Simulation summary

* TaIrPtAl [R3m]: HSE06 (remark: doubtful: it relaxed to a cell whose proportions differ from the given one's by over 8%) volume 15.6 Å³/atom
* GaInN2 [P3m1], -2% uniaxial deformation along [0001]: r2SCAN lattice constant a 3.384 Å, lattice constant c 5.399 Å, density 6.593 g/cm³, mean distance to the nearest neighbour 1.990 Å, shortest distance from Ga to its first shell of neighbours 1.914 Å, longest distance from Ga to its first shell of neighbours 2.031 Å